r2SCAN+rVV10 run on tetragonal (P42/nmc) HfO2 with Zr on 50% of the cation sites, with the dopants filling adjacent cation planes in turn, normal to the polar phase's c axis, stress-free, Hf16Zr16O64 cell finished: mean Born effective charge on Zr atoms = 5.39 e, mean Born effective charge on Hf atoms = 5.34 e, mean Born effective charge on O atoms = -2.68 e
r²SCAN run on a-Ga-Zn-O (cation ratio Ga:Zn = 1:1), Zn atom (neighbours O at 1.86, 1.96 and 2.02 Å; nearest metal Zn at 2.99 Å; 2.1 Å from the defect) at an O vacancy (charge +1; the missing O was bonded to 1 Ga and 3 Zn; nearest metals Zn at 1.9 Å, Zn at 1.9 Å, Ga at 2.0 Å, Zn at 2.1 Å and Zn at 3.7 Å) (remark: not checked against measurements; a learned potential made the glass; the isotropic part lacks core polarization; this form is never the stable one in HSE06) finished: isotropic ⁶⁷Zn hyperfine coupling constant = 40.3 MHz, principal ⁶⁷Zn HFCC (smallest in magnitude) = 35.1 MHz, intermediate-magnitude principal value of the ⁶⁷Zn hyperfine tensor = 37.2 MHz, ⁶⁷Zn HFC tensor principal value of greatest magnitude = 48.6 MHz
HSE06 on r2SCAN geometries run on InGaZnO₄ (amorphous, quench rate = 3 K/ps), O atom (bonded to 1 In, 1 Ga and 2 Zn; 3.57 Å from the defect) at an O vacancy (charge 0; the missing O was bonded to 1 In, 1 Ga and 2 Zn; nearest metals Zn at 1.4 Å, Zn at 1.7 Å, In at 2.3 Å, Ga at 2.7 Å and Ga at 3.1 Å) (remark: such values missed their lab check; a learned potential made the glass; includes a lasting rearrangement of the glass) finished: C_Q(¹⁷O) = -4.15 MHz
scalar-relativistic CCSD(T) run on an isolated pair of neutral Ar and Xe atoms, lowest electronic state found, spin-unrestricted (remark: unlike r2SCAN's) finished: net number of unpaired electrons at 1.3 Å = 0.00
PBEsol (partly with r2SCAN force constants) + T-matrix and Boltzmann transport run on 4H-SiC, Mo_C, 4H phase, hexagonal carbon site, charge state 0, Mo displaced on relaxation as in a vacancy-interstitial pair, averaged over crystal directions (remark: the same calculation in r2SCAN missed its lab check; from a small supercell, whose images affect the defect strongly) finished: kL (300 K, defect conc. 1e17 cm⁻³) = 421 W m-1 K-1, lattice thermal conductivity κL (300 K, 1e18 defects/cm³) = 390 W m-1 K-1, 300 K lattice thermal conductivity at a defect density of 1E19 cm-3 = 275 W m-1 K-1, κL at 300 K with 1 × 10²⁰ defects/cm³ = 128 W m-1 K-1
r2SCAN+rVV10 run on Ge(100)-(2×1):Cl with one Cl on each dimer atom, etch step (*Ge)2GeCl2 + Cl(g) → (*Ge)GeCl3 + *Ge• (Cl• breaking the Ge-Ge back bond; once the site has reacted with 1 Cl2), 1.28 nm² supercell (remark: not checked against measurements; includes the strain of a crowded layer; without the halogen atom's spin-orbit coupling) finished: adsorption energy of the unreacted molecule (negative = exothermic) = -0.35 eV
PW6B95-D3(BJ)//ωB97X-D3(BJ) run on prereaction complex for SiCl₃(CH₂CH₂CH₃)(g) + Si(OH)(OSiH₃)₃(g) → SiCl₂(OH)(CH₂CH₂CH₃)(g) + SiCl(OSiH₃)₃(g), singlet; second reactant: a molecular model of a lone silanol; surface modeled: silica (remark: not checked against measurements) finished: relative enthalpy ΔH at 298 K (isolated reactants taken as zero) = -30.1 kJ mol⁻¹
transition-state theory on HSE06-D3(BJ)//r2SCAN+rVV10 run on SiOCH model surface of methylated a-SiO₂ (2.8 Si-CH₃/nm², 1.4 OH/nm²), Mo(CO)6 adsorbed, surface cell area 1.45 nm² (remark: not checked against measurements; one patch of a glass that a learned potential made; the slab may have a lower form) finished: Arrhenius desorption activation energy of the intact molecule at 250 °C = 0.60 eV, log10[k_des,mol (s⁻¹)] at 150 °C = 9.7, log10[k_des,mol (s⁻¹)] at 250 °C = 11.1, log10[k_des,mol (s⁻¹)] at 350 °C = 12.0, log10[k_des,mol (s⁻¹)] at 450 °C = 12.7
optB88-vdW//rev-vdW-DF2 run on the reaction CHC* → C2* + H* on Al/Sc-terminated Al3Sc(111) (remark: the same calculation in rev-vdW-DF2 missed its lab check; the surface itself rearranges) finished: Ea from the adsorbed reactant = 0.89 eV
ωB97M-V/SMD//B3LYP-D4 with 12 explicit outer waters plus a DLPNO-CCSD(T) correction found without them run on solution-phase equilibrium [Cu(C₆H₅N₃)(H₂O)₂]⁺ ⇄ [Cu(C₆H₄N₃)(H₂O)] + H⁺ + H₂O (solvent: water), ligand, in any protonation state: benzotriazole (remark: the same calculation in ωB97M-V/SMD missed its lab check; the method's mean absolute error on like measurements is 1.9 log units) finished: acidity constant pK_a at 25 °C = 2.4
r2SCAN+rVV10 run on Ru(0001) with 1.0 F per nm² on its terrace, etch step *Ru + *F → RuF(g) (the Ru is an adatom, and takes F from the terrace), 1.01 nm² cell (remark: not checked against measurements; its electronic state is in doubt) finished: reaction energy to the adsorbed product in its lowest form found = -0.71 eV
PBEsol ΔSCF on r2SCAN geometries run on zincblende Si₀.₅Ge₀.₅ [F4̄3m, #216], S_Si, an ordered alloy, charge 0, atom: Ge with 3 Si at 2.39 Å and 1 S at 2.48 Å, 2.5 Å from the defect (remark: such values missed their lab check; one k-point can split like atoms by about 0.3 eV; less sure, as charge may have moved towards the hole) finished: Ge 2p core-level shift (CLS) referenced to the ideal bulk crystal = 0.16 eV